{"compound": "HfFe₆Ga₆ (011)", "space_group": "Immm", "system": "terminated by 2 Fe, with 2 Ga beneath and, on the other side, terminated by 2 Ga, with Fe beneath", "method": "r2SCAN meta-GGA", "γ_avg [J m-2]": 1.92, "mean surface stress (fxx + fyy)/2 (tension positive) [N/m]": 1.7}